Within r2SCAN, the (132) surface of Er2Pd3Ga5 (space group Cmc21) is found to have a γ$_{surf}$ of 1.18 J/m^2.